Simulation summary

Ba<sub>7</sub>MgIr<sub>8</sub>F<sub>48</sub> (No. 2)
functional: r²SCAN
shear modulus: 22 GPa
Young's modulus: 54 GPa